First-principles data

| Crystal | Symmetry | Case | Theory | Remark | Result |
|---|---|---|---|---|---|
| 4H-SiC | - | carbon–oxygen defect pair (C(i)–O(i)), lowest formation energy configuration for each q | r²SCAN | not checked against measurements | Ω_rel for q = +1 with EF at the valence-band maximum 18.8 Å3; defect relaxation volume in charge state +1 at EF = E_CBM 19.2 Å3; strain derivative of the defect formation energy, dE_f/dε, for biaxial tension in the (001) plane, q = +1, EF at the VBM -292 meV/%; minimum ∂E_form/∂ε over orientations, uniaxial tension along [100] with lateral relaxation, charge state +1, Fermi level at Ev -165 meV/%; formation energy change per unit tensile strain under [100] uniaxial stress, highest value over orientations, q = +1, EF at the valence band maximum -21 meV/% |
| Si | - | carbon–vacancy defect pair (C(Si)–V(Si)), minimum-energy geometry along the jump path | DD-r²SCAN | a rival form or path lies close; the same calculation in r2SCAN missed its lab check | defect relaxation volume for q = 0 -28.5 Å3 |
| AlN | - | molybdenum substitutional on aluminum, lowest formation energy configuration for each q | r²SCAN | the spin is unsure; not checked against measurements | defect relaxation volume for q = 0 5.6 Å3; slope of the defect formation energy versus biaxial strain in the (001) plane (tensile positive) for charge state 0 -192 meV/%; strain derivative of the defect formation energy for uniaxial stress along [100] (tensile strain positive), charge state 0, minimum over defect orientations -82 meV/%; highest slope of formation energy vs. tensile strain among defect orientations, uniaxial stress along [100], charge 0 -62 meV/% |
| HfO2 | Pca21 | interstitial Mg, in the lowest form on its migration path | GGA-PBEsol | not checked against measurements | Ω_rel for q = +2 with EF at the valence-band maximum 14.0 Å3; defect relaxation volume in charge state +2 at EF = E_CBM 17.6 Å3 |
| GaN | - | sodium substitutional on gallium, lowest formation energy configuration for each q | HSE | not checked against measurements | defect relaxation volume for q = 0 8.9 Å3; slope of the defect formation energy versus biaxial strain in the (001) plane (tensile positive) for charge state 0 -164 meV/%; dE_f/dε (uniaxial stress ∥ [100], tensile ε > 0, q = 0) -56 meV/% |